{"compound": "GaAl2N3", "space_group": "P3m1", "system": "P3m1 order with 33% unlike pairs", "method": "PET-MAD-S 1.6 (machine-learned potential)", "volume per atom [Å^3/atom]": 11}
{"compound": "CoFe₂Pd", "space_group": "P4/mmm", "system": "under uniaxial strain of -2.4% in the [001] direction", "method": "PBEsol", "volume per atom [Å^3/atom]": 12}
{"compound": "CdTe₂Zn", "space_group": "P3m1", "method": "r2SCAN", "volume per atom [Å^3/atom]": 32}
{"compound": "Be₃F₉MnRb", "space_group": "P6̄c2", "method": "PBE+U", "volume per atom [Å^3/atom]": 15}